{"compound": "Ca2Mg4PdPt3 intermetallic", "space_group": "#38", "method": "PBEsol", "bulk modulus B0 [GPa]": 76}
{"compound": "Sn2HfO4", "space_group": "P42/mbc", "method": "r2SCANh", "calculated lowest direct band-gap energy E_dir [eV]": 2.766}
{"compound": "gallium aluminum nitride (GaAl5N6)", "space_group": "#156", "system": "[0001] axis strained uniaxially by -2%", "method": "PBEsol", "remark": "without LO-TO splitting", "highest phonon wavenumber at q = 0 (without LO–TO splitting) [cm-1]": 869}
{"compound": "In3Al2NP4", "space_group": "R3m", "method": "r2SCAN", "lattice constant a [Å]": 3.926, "cell parameter along the c axis [Å]": 48.01, "density [g cm⁻³]": 4.168, "mean NN distance [Å]": 2.301}